Computed values

Q: What does r2SCAN give for CePtAl2 in Cmcm?
A: The stiffness matrix element C44 is 41.5 GPa, the stiffness matrix element C55 is 77.5 GPa and the stiffness matrix element C66 is 31.8 GPa.